Task: estimate the r²SCAN result for Ta$_5$Pt in C2/m (biaxial ε$_∥$ = +0.75%, (100) plane).
Answer: volume per atom 17.6 Å³/atom

Q: What does LDA give for YTiPt in P4/nmm?
A: The volume per atom is 20.3 Å³/atom.

Q: What does HSE06 give for Nb$_6$VZn in I4/mmm (remark: without LO-TO splitting)?
A: The highest-frequency Γ mode without LO–TO splitting is 249 cm-1.

Task: estimate the r²SCAN result for ScSbO$_4$ in Cmmm (biaxial ε$_∥$ = -2%, (010) plane).
Answer: volume per atom 11.5 Å³/atom

Q: What does MACE-MPA-0 (machine-learned potential) give for SrGaInS$_4$ in P4/nbm?
A: The formation enthalpy is -1.04 eV atom⁻¹.

Q: What does r²SCAN give for Sc2HfIn3 in P4/mmm (remark: doubtful: the cells may be in different spin or electronic states, so their differences needn't come from the stated change)?
A: The density of states within about 0.4 eV of the Fermi energy is 0.760 states/eV per atom.

Task: estimate the r²SCAN result for Mg$_3$Zn$_4$S$_5$Se$_2$ in R3m.
Answer: formation enthalpy -1.19 eV atom⁻¹

Q: What does PET-OMat-S (machine-learned potential) give for TaPt in R$\bar{3}$m?
A: The formation enthalpy is -0.35 eV atom⁻¹.

Q: What does HSE06 give for CdZnSi$_2$P$_4$ in I$\bar{4}$?
A: The m$_e$* is 0.38 m_0.

Task: estimate the HSE06 result for K$_2$SnTaO$_6$ in Fm$\bar{3}$m.
Answer: ν$_{VRH}$ 0.261, longitudinal wave velocity of the polycrystalline aggregate 7.090 km/s, aggregate shear-wave velocity V$_S$ 4.032 km/s and Debye temperature from elastic constants 565.5 K

Task: estimate the PBEsol result for CrFePt2Pd2Cu2 in C222 (remark: not the ground state).
Answer: total magnetic moment per atom 0.79 μ_B/atom

Task: estimate the vdW-DF3-opt1 result for Mg$_2$CdO$_3$ in P$\bar{3}$m1 (under 6 GPa).
Answer: theoretical energy gap 2.27 eV